DFT results

Ga2Al2P3As (space group Amm2), shear strain of +1.8% between the [001] and [010] directions by SCAN => harmonic average of the effective mass of holes over crystal directions 0.265 m_0, strain energy 1.415 meV/atom, shear stress 1.192 GPa
CsCl-type cobalt aluminide, constrained to the CoFe lattice by PBEsol (remark: doubtful) => mean Fermi speed 2.997 10⁵ m/s
MgCd2ZnO4 (space group Cm), 5 GPa by PBEsol => longest center-to-vertex distance in the Zn coordination polyhedron 2.008 Å, ΔV/V0 -4.080 %
MoTiSe3Te, ultrathin sheet by PBEsol => ⟨dNN⟩ 2.551 Å, separation of the outermost nuclei along the surface normal 3.489 Å, unit-cell edge length a 3.404 Å, cell length b 5.861 Å, mean distance between the molybdenum site and the 6 closest atoms 2.603 Å
lithium hydroxide (space group P4/nmm), under uniaxial strain of -2.4% in the [110] direction, other dimensions fixed by PBE+D3(BJ) => ⟨dNN⟩ 1.290 Å, minimum first-shell coordination distance d_min of O 0.969 Å, longest center-to-vertex distance in the O coordination polyhedron 0.969 Å
cubic potassium hexafluorosilicate (space group Fm-3m) by MS2 => formation energy from the elements -3.0 eV per atom; vs experiment: formation enthalpy = -2956 kJ/mol (298 K)
Mn2NCl (space group Pm) by HSE06 => magnetic moment 0.0 μB per atom
Li6CdIn5 (space group P3m1) by PBEsol => unit-cell edge length a 4.735 Å, cell parameter along the c axis 11.69 Å, calculated density 5.328 g/cm³, ⟨dNN⟩ 2.857 Å, minimum first-shell coordination distance d_min of Cd 2.807 Å, longest center-to-vertex distance in the Cd coordination polyhedron 2.885 Å
wurtzite AlN (space group P63mc), -1.2% uniaxial strain along [0001] by PBEsol => unit-cell edge length a 3.122 Å, cell parameter along the c axis 4.924 Å, calculated density 3.276 g/cm³, ⟨dNN⟩ 1.889 Å, minimum first-shell coordination distance d_min of Al 1.889 Å, longest center-to-vertex distance in the Al coordination polyhedron 1.896 Å; vs experiment: unstrained AlN (wurtzite, P63mc): a = 3.111, c = 4.978 Å (bulk macrocrystals), density = 3.3 g/cm³ (298 K)
WMo2N3 (space group P63/mmc), at 5 GPa by MACE-MPA-0 (machine-learned potential) => cell volume per atom 10 Å³/atom
Zn3S2Te (space group P3m1) by PBE => formation energy from the elements -0.6 eV per atom
ThBi2 (space group P4/nmm), 1 GPa by r²SCAN => softest optical mode frequency at q = 0 (negative if unstable) 41.60 cm^-1
barium hydride (space group Fm-3m) by PBE => softest optical mode frequency at q = 0 (negative if unstable) 512.9 cm^-1, direction-averaged optical dielectric constant 3.691
Ge3C (space group P3m1), uniaxially strained by -1.6% along [11-20] by PBEsol => electronic DOS in a window of about ±0.2 eV centered on the Fermi energy 0.177 states/eV per atom, strain energy 1.695 meV/atom, uniaxial normal stress (compression negative) -1.857 GPa
Ge2Sb2Se5 (space group Cm) by HSEsol => calculated minimum vertical band gap 0.341 eV
LaCuNCl (space group R3m) by revPBE => formation energy from the elements -1.1 eV per atom
In2AlP2As (space group P3m1), (0001) in-plane biaxial strain of -1.5% by AM05 => harmonic average of the effective mass of holes over crystal directions 0.154 m_0
YPdGa2 (space group Cmmm) by PET-OMAD-S (machine-learned potential) => cell volume per atom 19 Å³/atom
SrAl2Si2 (space group P-3m1), uniaxially strained by +1% along [0001] by PBEsol => calculated band-gap energy 0.0 eV
ZrPtSi (space group P4222), uniaxially strained by +1% along [100] by PBE => electronic DOS in a window of about ±0.4 eV centered on the Fermi energy 0.662 states/eV per atom
Al5PAs4 (space group R3m) by GFN1-xTB (tight binding) (remark: without LO-TO splitting) => maximum zone-center phonon frequency (no LO-TO splitting) 418 cm^-1
SnGe (space group F-43m) by PBE => formation energy from the elements 0.0 eV per atom
normal spinel magnesium orthotitanate (space group Fd-3m) by HSE06 => calculated band-gap energy 6.3 eV
AuZn3 (space group Pm-3m) by PET-OMAD-S (machine-learned potential) => Voigt–Reuss–Hill shear modulus 23.18 GPa, VRH-averaged elastic modulus E 65.37 GPa, elastic stiffness coefficient c11 141.1 GPa, elastic stiffness coefficient c12 111.6 GPa, elastic stiffness coefficient c44 31.39 GPa, ν (Hill average) 0.410